First-principles data

formula & space group & theory & bulk elastic modulus [GPa] \\
\hline
CaRu$_{4}$Sb$_{12}$ & Im-3 & r²SCAN & 101 \\